Calculated properties

Formula	Symmetry	Theory	Result
Sc2CoIn8	P4/mmm, #123	r2SCAN meta-GGA	rigidity modulus 34 GPa; Young's modulus of elasticity 88 GPa
In2Ti5N3	R-3m	r2SCAN meta-GGA	electrical resistivity of a square nanowire 8 nm wide at 300 K (r2SCAN, with any SOC correction) 73.0 μΩ·cm; Drude momentum relaxation time of electrons at 300 K in r2SCAN, with any spin-orbit coupling correction included 9.9 fs; Ziman resistivity ρe-ph at T = 77 K (r²SCAN plus SOC correction, if any) 4.49 μΩ·cm; bare plasma frequency from the r2SCAN functional, after any correction for spin-orbit effects 2.88 eV; temperature coefficient of the phonon-limited resistivity at 300 K (r2SCAN, with any spin-orbit correction) 0.440 % per K; resistivity anisotropy ρ_max/ρ_min (r2SCAN, with any spin-orbit correction) 1.35